Calculated properties

When a neutral Al-on-As antisite (Al_As) (next to 3 In and 3 Sc) in trigonal ScInAlAs3 (scandium indium aluminum arsenide) (space group P3m1) (24 atoms per supercell) is calculated with PW91, the density of states within about 0.4 eV of the Fermi level is 0.330 states/eV per atom.